Simulation summary

## monoclinic HfO2 (P21/c), Ca on Hf's site next to interstitial Li, charge 0, spin 1/2, about C1 symmetry, nucleus: Hf with 7 O at 2.07 to 2.17 Å, 2.07 Å from the atom with the most spin
PBEsol on HSE06 geometries results
remark: this charge is never the stable one
spin density integrated over the atom's Voronoi cell: -0.012 electrons

## hexagonal La2O3 (P-3m1), Sn on La's site, charge -2, spin 1/2, about C1 symmetry, nucleus: La with 7 O at 2.34 to 3.04 Å, 3.67 Å from the atom with the most spin
PBEsol on HSE06 geometries results
remark: this charge is never the stable one
spin density integrated over the atom's Voronoi cell: 0.054 electrons